crystal & functional & remark & migration barrier of the Mg interstitial or interstitialcy (along [310]) [eV] & migration barrier of the Mg interstitial or interstitialcy (along [-130]) [eV] \\
\hline
Mg diffusion along the Σ5 (001) twist GB in fcc Cu & RPBE & the same calculation in r2SCAN missed its lab check & 0.77 & 0.76 \\